| Formula | Space group | Functional | Average volume per atom [Å^3/atom] |
|---|---|---|---|
| In1 O8 V2 Y1 | #119 | DFT (PBEsol) | 12.7 |